{"formula": "Ag2CuSiSSe3", "sg": "Cm, monoclinic", "xc": "DFT (PBEsol)", "remark": "without LO-TO splitting", "highest-frequency Γ mode without LO–TO splitting [1/cm]": 452}
{"formula": "SbNbO4", "sg": "Cmc21, orthorhombic", "case": "-0.8% (001) biaxial strain", "xc": "PET-MAD-S 1.6+D3(BJ) (machine-learned potential)", "remark": "without LO-TO splitting", "highest-frequency Γ mode without LO–TO splitting [1/cm]": 874}
{"formula": "spinel magnesium indium selenide", "xc": "HSE06 hybrid DFT", "volume per atom [Å³/atom]": 25.9}
{"formula": "W4Nb3", "sg": "R-3m, rhombohedral", "xc": "DFT (PBEsol)", "lowest zone-center optical phonon frequency (negative if imaginary) [1/cm]": 133.5, "ρph(300 K) in the ab plane [micro-ohm cm]": 4.216, "phonon-induced electrical resistivity in the c direction at 300 K [micro-ohm cm]": 4.508, "dimensionless electron–phonon coupling λel-ph": 0.197, "electronic MFP λe (T = 300 K) [nm]": 21.45}
{"formula": "Sn2C3Si3", "sg": "Cmm2, orthorhombic", "xc": "r2SCAN meta-GGA", "remark": "without LO-TO splitting", "highest-frequency Γ mode without LO–TO splitting [1/cm]": 1171}
{"formula": "GeSn5C2", "sg": "R3m, rhombohedral", "xc": "PET-MAD-S 1.6 (machine-learned potential)", "volume per atom [Å³/atom]": 22.2}
{"formula": "ThCdNAs", "sg": "R-3m", "case": "+1.5% uniaxial strain along [11-20]", "xc": "revPBE0+SOC", "volume per atom [Å³/atom]": 21.2}
{"formula": "VTaNb", "sg": "I4mm, tetragonal", "xc": "HSE06 hybrid DFT", "elastic modulus C44 [GPa]": 15.76}
{"formula": "Mg3Pt2ZnSi2", "sg": "P3m1, trigonal", "xc": "HISS+SOC", "computed bandgap energy [eV]": 0.00}
{"formula": "Ca2MoCuN2", "sg": "Pmmm, orthorhombic", "xc": "DFT (PBEsol)", "remark": "doubtful: it relaxed to a cell whose proportions differ from the given one's by over 8%", "formation enthalpy [eV per atom]": -0.31}
{"formula": "SrMgNI", "sg": "P63mc", "xc": "DFT (PBEsol)", "static dielectric constant ε0": 15.4}
{"formula": "LuCaPO", "sg": "R-3m, rhombohedral", "xc": "PBEsol+D3(BJ)", "remark": "doubtful: it includes the strain energy of another functional's geometry", "formation enthalpy [eV per atom]": -1.99}
{"formula": "In3GaTe10", "sg": "Cm, monoclinic", "xc": "r2SCAN+D3(BJ)", "harmonic average of the effective mass of holes over crystal directions [m₀]": 0.426, "highest Γ-point phonon frequency of the simulation cell [1/cm]": 235.1, "ΔE_mix vs. Cc In2Te5 and Cc Ga2Te5 [meV atom⁻¹]": 3.230}
{"formula": "RbInO2", "sg": "R-3m, rhombohedral", "case": "+1.5% [0001] uniaxial strain", "xc": "DFT (PBEsol)", "strain energy [meV atom⁻¹]": 1.436, "uniaxial stress (tension positive) [GPa]": 2.275}
{"formula": "SnSi3", "sg": "Cm", "case": "+3% biaxial strain in the (001) plane", "xc": "r2SCAN meta-GGA", "strain energy [meV atom⁻¹]": 19.99, "average in-plane stress (tensile positive) [GPa]": 4.391}
{"formula": "A-type Lu2O3", "sg": "P-3m1", "xc": "DD-PBE0", "computed bandgap energy [eV]": 6.22, "expt.": "Lu2O3 (cubic, Ia-3): band gap = 5.8 eV"}